First-principles data

| Crystal | System | Theory | Remark | Lower bound on log₁₀(r_TiN(100)/r_Si₃N₄) at 150 °C | Lower bound on log₁₀(r_TiN(100)/r_Si₃N₄) at 250 °C | Lower bound on log₁₀(r_TiN(100)/r_Si₃N₄) at 350 °C | Upper limit of lg(R_TiN(100)/R_Si₃N₄) at T = 150 °C | Upper limit of lg(R_TiN(100)/R_Si₃N₄) at T = 250 °C | Upper limit of lg(R_TiN(100)/R_Si₃N₄) at T = 350 °C |
|---|---|---|---|---|---|---|---|---|---|
| bare (100)-oriented TiN relative to amorphous Si₃N₄ with surface group densities of 4.3 nm⁻² for NH₂ and 4.3 nm⁻² for NH | initial uptake of tricarbonyl(trimethylenemethane)ruthenium after the inhibitor bis(dimethylamino)dimethylsilane (100 Pa; a full layer wherever it stays), P_prec = 10 Pa | transition-state theory on rev-vdW-DF2//r2SCAN+rVV10 (no better than guessing on published processes) | this method missed its lab check on sticking probabilities; first steps on ideal surfaces, not a film's selectivity; one patch of a glass that a learned potential made; the limits are for a further step that takes 1 s or no time; the slab has a lower form; this approach missed its lab check on selectivity; uptake on TiN(100) may be too low | 3.8 | 0.6 | -1.6 | 13.7 | 12.0 | 9.7 |